Simulation summary

ordered Ge₀.₈₇₅Si₀.₁₂₅ (P4̄m2, #115) (biaxial ε∥ = -0.8%, (001) plane) was studied in DFT (PBEsol), where its energy relative to the unstrained cell equals 1.154 meV/atom and its mean in-plane stress, positive in tension equals -1.052 GPa.